Calculated properties

At the r²SCAN level, a Zn atom (bonded to 4 O; 3.33 Å from the defect) at an O vacancy (charge 0; the missing O was bonded to 1 In, 1 Ga and 1 Zn; nearest metals Zn at 2.2 Å, In at 2.2 Å, Ga at 2.6 Å, Zn at 3.2 Å and Zn at 3.3 Å) in amorphous InGaZnO4 of low density (5.53 g/cm³) (remark: not checked against measurements; a learned potential made the glass; it may ionize in a larger cell; with the core hole its sign may differ) shows an initial-state contribution to the Zn 1s binding energy shift from the average over Zn atoms in the defect-free film of 0.34 eV and a Zn 1s BE shift (initial state only, same atom, defective minus pristine) of 0.21 eV.